DFT results

At the DFT (PBEsol) level, intermetallic WFe2Ni (space group P4/mmm) shows a bulk modulus B of 238 GPa.

According to HSE06+D3, C10H4N2S2 (space group P-1) (+1% biaxial strain in the (010) plane, other dimensions held) has a calculated Eg of 2.72 eV.

At the DFT (r2SCAN) level, carbon diselenide (space group P42/mnm) (at 0.5 GPa) (remark: doubtful) shows a CBM effective mass of 0.89 m_0.

According to DD-RSH-CAM, C4H20B4Cl2N2O6 (space group P-1) (+1.6% uniaxial strain along [010]) has a calculated Eg of 8.29 eV.

According to DFT (PBEsol), CuLaBaS2Te (space group Cmcm) has an E_form of -1.58 eV per atom.

At the MACE-MPA-0 (machine-learned potential) level, CdPtSn (space group F-43m) shows a lowest optical-branch frequency at the BZ center (negative for an imaginary mode) of 119.8 cm^-1.

According to DFT (r2SCAN), CuScF4 (copper scandium fluoride) (space group P-43m) (at 4 GPa) (remark: doubtful) has a lattice parameter a of 4.471 angstrom, a crystal density of 3.429 g/cm3, an average nearest-neighbor distance of 1.912 angstrom and an average of the 4 shortest interatomic distances from the Sc site of 1.900 angstrom.

At the DFT (PBEsol) level, NbAlMo6 (space group P4/mmm) (+4.5% biaxial strain in the (001) plane) shows a calculated Eg of 0.00 eV.

At the PET-OMat-S (machine-learned potential) level, Zn3InAlTe6 (zinc indium aluminum telluride) (space group R3) shows an elastic tensor component C44 of 15.03 GPa, an isotropic Poisson ratio (VRH) of 0.253, a longitudinal sound velocity vl (polycrystalline) of 3.183 km/s, a polycrystalline transverse sound velocity of 1.829 km/s and a Debye temperature from elastic constants of 190.1 K.

According to rev-vdW-DF2, CF4 (space group Cmc21) has a calculated Eg of 9.17 eV.

According to TASK, tetragonal calcium titanate (space group I4/mcm) (remark: doubtful) has a CBM effective mass of 0.86 m_0.

According to DFT (PBEsol), Sb4Te4Se3S (space group P1) (-3% uniaxial strain along [010]) (remark: doubtful) has a lattice parameter a of 7.225 angstrom, a c of 7.825 angstrom, a minimum first-shell coordination distance d_min of Se of 2.609 angstrom and a d_max from Se to its first coordination shell of 2.902 angstrom.

According to DFT (PBEsol), CuSnCl3 (copper tin chloride) (space group Pm) has an E_form of -0.78 eV per atom.

At the hybrid DFT (HSE06) level, ZrPb2O2Se2 (space group I4/mmm) (+1% uniaxial strain along [110]) shows a cell volume per atom of 20.5 Å^3/atom.

According to DFT (r2SCAN), intermetallic W2Co3Ag3 (space group Amm2) (at 7.5 GPa) has a lattice parameter a of 4.307 angstrom, a b-axis lattice constant of 5.310 angstrom, a c of 9.681 angstrom, a crystal density of 13.02 g/cm3, an average nearest-neighbor distance of 2.463 angstrom and a minimum first-shell coordination distance d_min of Co of 2.293 angstrom.

At the hybrid DFT (HSE06) level, CsSbTe2 (space group R3m) (+3.6% shear strain between [0001] and [11-20]) shows a calculated lowest direct bandgap of 1.659 eV, an E_strain of 2.418 meV per atom and a shear stress of 0.548 GPa.